At the scalar-relativistic PBE0 level, an isolated neutral Cd–La atom pair (lowest electronic state found, relative to the separate atoms) (remark: not checked against measurements) shows an interaction energy (0.35 Å apart) of 9731.3 eV, an interaction energy (0.4 Å apart) of 6792.8 eV, an interaction energy (0.45 Å apart) of 4876.0 eV, an interaction energy (0.5 Å apart) of 3585.0 eV, an interaction energy (0.6 Å apart) of 1985.7 eV and an interaction energy (0.7 Å apart) of 1164.3 eV.
According to ωB97M-V/SMD//B3LYP-D4, hydrolytic Si–N scission by the acid H₃O⁺(aq) in a Si(NH₂)₂F-NH₂ cluster representing silicon nitride (3 further explicit waters, etchant at 1 mol/L, associative path) (remark: this method missed its lab check) has an electronic energy of the product complex relative to the separated reactants of -212.3 kJ/mol.
At the CCSD(T)//ωB97X-D3(BJ) level, the gas-phase dissociative electron attachment e⁻ + SiH3(OPh) → SiH2(OPh) + H⁻ (remark: not checked against measurements) shows a thermochemical threshold energy at 0 K of 3.23 eV.
At the HSE06-D3//r2SCAN+rVV10 level, AlCl₃/fluorinated rutile-SnO₂(110) (F_t 4.7 nm⁻², F_br 4.7 nm⁻²) (coverage 0.78 per nm², intact) (remark: not checked against measurements; the gap nearly closes, so it's sensitive to the cell and method; depends on the slab's thickness; counts from the monomer, though the vapour can be largely dimers; at best metastable, as a reacted form is lower in r2SCAN+rVV10) shows an adsorption energy (negative if bound) of -1.32 eV.
According to HSE06, a N–C defect pair (N_{Si}–Cᵢ) in diamond cubic Si (in its lowest form at each charge) has a relaxation volume (charge 0) of -20.7 Å³, a slope of the formation energy with tensile biaxial strain in the (001) plane (charge 0, minimum over orientations) of 65 meV/%, a slope of the formation energy with tensile biaxial strain in the (001) plane (charge 0, maximum over orientations) of 345 meV/%, a slope of the formation energy with tensile strain under uniaxial stress along [110] (charge 0, minimum over orientations) of 14 meV/% and a slope of the formation energy with tensile strain under uniaxial stress along [110] (charge 0, maximum over orientations) of 227 meV/%.
According to PBEsol ΔSCF on r2SCAN geometries, a Si-on-Hf antisite defect (Si_{Hf}) in zircon-type HfSiO₄ (charge 0, atom: Si with 5 O at 1.77 to 1.89 Å and 1 Si at 2.57 Å, part of the defect) (remark: such values missed their lab check; the frozen core may make Si's shifts 10 to 20% too large) has a core-level Si 2p binding-energy shift (relative to the perfect crystal) of 2.30 eV.
According to LAK on r2SCAN geometries, an O atom (bonded to 2 In and 2 Zn; 3.19 Å from the defect) at an O vacancy (charge 0; the missing O was bonded to 3 In and 2 Zn; nearest metals In at 1.5 Å, Zn at 2.2 Å, Zn at 2.3 Å, In at 2.6 Å and In at 2.6 Å) in indium zinc oxide (amorphous, 1 In per 5 Zn) (remark: such values missed their lab check; a learned potential made the glass) has a quadrupole coupling C_Q of ¹⁷O of -2.29 MHz.
At the r²SCAN level, an O atom (bonded to 1 In and 3 Zn; 2.94 Å from the defect) at an O vacancy holding one H (charge -1; as H on metal; the missing O was bonded to 1 Ga and 3 Zn; nearest metals Zn at 1.4 Å, Zn at 1.4 Å, Zn at 1.6 Å, Zn at 3.4 Å and Zn at 3.4 Å) in amorphous oxide with a metal composition of In:Ga:Zn = 1:3:6 (remark: not checked against measurements; a learned potential made the glass; metals trap two of the electrons, and in HSE06 such forms are almost never as stable as charge +1; without the cell's charged background, about 0.2 eV higher per unit of positive charge; with the core hole its sign may differ) shows an initial-state O 1s binding-energy shift (relative to its element's mean in the defect-free film) of -0.63 eV and an initial-state O 1s binding-energy shift (relative to the same atom without the defect) of 0.04 eV.
At the PBE0-D3(BJ)/SMD//B3LYP-D4 level, the aqueous cleavage of the Si-O bond of Si(OSiH3)(CH3)2-OSiH3 (a cluster model of a low-k organosilicate) by water (3 further explicit waters, in pure water, associative path) (remark: this method missed its lab check) shows a Gibbs energy of the reactant complex relative to the separated reactants (25 °C) of 21.8 kJ/mol, a Gibbs energy of the first transition state relative to the separated reactants (Si-O forms, 25 °C) of 127.3 kJ/mol, a Gibbs energy of the first intermediate relative to the separated reactants (adduct, 25 °C) of 116.0 kJ/mol, a Gibbs energy of the second intermediate relative to the separated reactants (adduct, 25 °C) of 127.2 kJ/mol and a Gibbs energy of the product complex relative to the separated reactants (25 °C) of 29.5 kJ/mol.
According to ωB97M-V/SMD//B3LYP-D4, the aqueous Si(OH)₃-OSiH₃ + HCl reaction (Si–O cleavage, SiO₂ cluster model) (3 further explicit waters, etchant at 1 mol/L, its parts already together, associative path) (remark: this method missed its lab check; a structure keeps a stray imaginary mode) has a Gibbs energy of the intermediate relative to the separated reactants (adduct, 25 °C) of 77.2 kJ/mol.
According to rev-vdW-DF2, the reaction BH3* → BH2* + H* on Mo(111) (remark: not checked against measurements) has a reaction energy (each species adsorbed separately) of -0.24 eV.
According to HSE06, a vacancy of Ge next to a vacancy of Si in zinc-blende SiGe (F-43m) (an ordered alloy, charge +1, spin 1/2, about Cs symmetry, nucleus: Si with 4 Ge at 2.40 Å, 11.74 Å from the atom with the most spin) (remark: rough, as it's sensitive to the k-mesh; the isotropic part lacks core polarization) has a principal ²⁹Si hyperfine value (smallest in size) of -8.72 MHz, a principal ²⁹Si hyperfine value (middle in size) of -9.36 MHz and a principal ²⁹Si hyperfine value (largest in size) of -11.4 MHz.
According to LC-ωPBE, a Ga dangling bond (backed by two As and one O) near the interface of Al2O3 on cation-terminated In0.5Ga0.5As(001) (0.5 Å into the In0.5Ga0.5As from interface 2, the lower cation-terminated (001) face of In0.5Ga0.5As against Al2O3, total charge 0, reaction: Ga• + H2O → Ga-OH + H) (remark: one path at one site in one model; the released atom ends up bonded, not free; not checked against measurements) has an energy of the transition state relative to the neutral dangling bond alone and H2O in the gas of 0.54 eV.
At the r2SCAN with HSE06 band edges level, substitutional B on the O site (B_{O}) in tetragonal ZrO₂ shows a highest stable charge of 5 e and a lowest stable charge of -3 e.
At the CCSD(T)//ωB97X-D3(BJ) level, the gas-phase dissociative electron attachment e⁻ + SbH2(iPr) → SbH(iPr) + H⁻ (remark: not checked against measurements) shows a thermochemical threshold energy at 0 K of 2.07 eV.
At the ωB97M-V//ωB97X-D3(BJ) level, gaseous AgI (name: silver monoiodide) (remark: not checked against measurements; probably a little low, as the bonds to iodine come out too short) shows a vertical electron affinity of 1.33 eV and an anion vertical detachment energy of 1.51 eV.
According to ωB97X-D3(BJ), gaseous TeH(NHMe)⁺ (doublet, cation of: hydrido(methylamido)tellurium) has a Te-H distance (center to ligand) of 1.653 Å, a Te-N distance of 1.936 Å and a H-Te-N angle of 93 degrees.
According to optB88-vdW//rev-vdW-DF2, P2 on Al/Ni-terminated NiAl(110) (remark: the same calculation in rev-vdW-DF2 missed its lab check; some starts fell apart, so it may be short-lived) has a formation energy (against PH3(g) and H2(g)) of -1.47 eV.
At the HSE06 on r2SCAN geometries level, an O atom (neighbours Zn at 1.92 Å (which has 4 O), In at 2.16 Å (5 O), In at 2.38 Å (4 O), In at 2.41 Å (6 O); 2.63 Å from the defect) at an O vacancy holding one H (charge 0; as H on metal; the missing O was bonded to 2 In and 2 Zn; nearest metals In at 2.1 Å, Zn at 2.4 Å, In at 2.4 Å, Zn at 2.6 Å and Ga at 4.1 Å) in low-density a-InGaZnO₄ (ρ = 5.24 g/cm³) (remark: not checked against measurements; a learned potential made the glass; this form is never the stable one in HSE06) shows an isotropic ¹⁷O hyperfine coupling of -52.7 MHz, a principal ¹⁷O hyperfine value (smallest in size) of -40.5 MHz, a principal ¹⁷O hyperfine value (middle in size) of -41.1 MHz and a principal ¹⁷O hyperfine value (largest in size) of -76.4 MHz.
At the PBEsol level, anatase-type TiO₂ ((001) film clamped to the lattice of LaNiO3, space group I41/amd, the ideal anatase cell's axes a ≤ b, single domain at 0 K and fixed strain) (remark: the same calculation in r2SCAN+rVV10 missed its lab check) shows a permittivity between fields of ±1 MV/cm (normal to the film) of 29.3, a polarization induced by 1 MV/cm (normal to the film) of 2.50 μC/cm² and an energy density stored at 1 MV/cm (normal to the film) of 1.23 J/cm³.
According to CCSD(T)//PBE0-D3(BJ), the gas-phase reaction SbEt3 + H2O → SbEt2(OH) + C2H6 (remark: not checked against measurements) has a reaction enthalpy at 298 K of -36.5 kJ/mol.
At the PBEsol + defect scattering theory level, Pd on Si's site in NiSi (Pnma) (remark: not checked against measurements) shows a residual resistivity in the dilute limit (averaged over directions) of 11.9 μΩ cm per at.%.
According to ωB97M-V without VV10//ωB97X-D3(BJ), gaseous ZnMe(NHMe) (name: methyl(methylamido)zinc) has a dipole moment of 0.21 D.
According to DD-r2SCAN, substitutional W on the Hf site (W_{Hf}) in monoclinic HfO₂ (net spin 1 μB at charge +1 and 2 μB at charge 0) (remark: such values missed their lab check) has a relaxation energy (charge +1, from the geometry of charge 0) of 1.00 eV, a Huang Rhys factor (charge +1, from the geometry of charge 0) of 19, an effective phonon energy (charge +1, along the +1/0 configuration coordinate) of 46 meV, a relaxation energy (charge 0, from the geometry of charge +1) of 1.04 eV, a Huang Rhys factor (charge 0, from the geometry of charge +1) of 21 and an effective phonon energy (charge 0, along the +1/0 configuration coordinate) of 44 meV.